Calculated properties

[MS2] monoclinic SrV2O6 (C2/m, #12): ΔHf = -2.66 eV/atom
[r²SCAN] hexagonal Sc3RuCoAl4 (P-6, #174): calculated E_gap = 0.00 eV